DFT results

compound	symmetry	theory	shear elastic modulus [GPa]	Young's modulus (Y) [GPa]
Pt2SnGe2	P63/mmc	r2SCAN meta-GGA	42	114